Calculated properties

| formula | space group | case | method | nearest-neighbor C-S distance (charge state +4) [angstrom] | off-centre displacement of the C atom at charge +4 [angstrom] | nearest-neighbor C-S distance (charge state +3) [angstrom] | off-centre displacement of the C atom at charge +3 [angstrom] | nearest-neighbor C-S distance (charge state +2) [angstrom] | off-centre displacement of the C atom at charge +2 [angstrom] |
|---|---|---|---|---|---|---|---|---|---|
| ordered ZnSe$_{0.25}$S$_{0.75}$ | P-43m | C substituting for Se (C$_\text{Se}$), chemically ordered alloy | DD-RSH-CAM | 1.66 | 2.41 | 1.76 | 2.32 | 1.69 | 1.26 |